| compound | symmetry | theory | result |
|---|---|---|---|
| GdPS | No. 62 | DFT (PBE) | formation energy -1.58 eV/atom |
| LiFeS2 | R3m | r2SCAN meta-GGA | largest local moment 3.46 Bohr magnetons; net magnetization 0.00 T; ferromagnetic stabilization energy relative to the lowest competing magnetic order -250 meV per magnetic atom |
| RuOF2 | No. 12 | r2SCAN+rVV10 | formation energy -1.63 eV/atom |
| Mn2AsO6 | No. 1 | r2SCAN+U | formation energy -1.66 eV/atom |
| Tl2SiB2O6 | No. 148 | a learned potential, on a structure that the potential relaxed and DFT didn't | MLIP-relaxed volume (no DFT relaxation) 13.57 Å³/atom; MLFF formation energy E_form of the MLFF-optimised structure without DFT re-optimisation -2.255 eV/atom; energy relative to competing phases from a machine-learning potential, on a geometry optimized with the potential but not with DFT 79 meV atom⁻¹ |
| Sr2EuBiO6 | No. 148 | the free ion's multiplets | effective paramagnetic moment μ_eff of the isolated f-electron ion at room temperature 3.1 Bohr magnetons |
| KUTaO6 | No. 216 | r2SCAN meta-GGA | calculated bandgap energy 2.11 eV |
| Cs4Ag3InTe4Cl2 | No. 21 | HSE06 hybrid DFT | calculated bandgap energy 1.68 eV |
| CsKMnGa4O9 | Cmcm | r2SCAN+U | total magnetic moment per atom 0.00 μ_B/atom |
| LuAgHgF6 | No. 174 | HSE06 hybrid DFT | total magnetic moment per atom 0.00 μ_B/atom |
| LiFeO2 | Cccm | r2SCAN meta-GGA | total magnetic moment per atom 0.00 μ_B/atom |
| TlMnCl4 | R-3 | r2SCAN+U+rVV10 | total magnetic moment per atom 0.67 μ_B/atom |